First-principles data

With MACE-MPA-0 (machine-learned potential), we obtain for the (110) Cu1 Se3 Tl1 Zr1 surface in Cmcm (11.0 Å thin film) a surface formation energy of 0.32 J/m2.

With DFT-PBEsol, we obtain for a neutral Si vacancy (next to 8 Mo and 2 Si) in NbVMo8Si6 in C2 (32-atom cell) a density of states N(E) averaged over approximately E_F ± 0.4 eV of 0.668 states/eV per atom.

Calculations on Si(Sn) in rhombohedral CdSnO3 (1 out of 8) with r²SCAN+D3(BJ) yield a substitution energy E_sub of -2.37 eV.

Calculations on the (100) Ba1 Ge1 Ir1 Sn1 surface in P4/nmm (4.2 Å thin film) with DFT-HSE06 yield a computed band-gap energy of 0.00 eV.